Simulation summary

When an O atom (bonded to 2 In, 1 Ga and 1 Zn at 1.85 to 2.39 Å) in amorphous InGaZnO4 with a low mass density of 5.53 g cm⁻³ (quenched sample no. 4, free of defects) is calculated with HSE06 on r²SCAN geometries (remark: such values missed their lab check; a learned potential made the glass), the ¹⁷O C_Q is -3.45 MHz.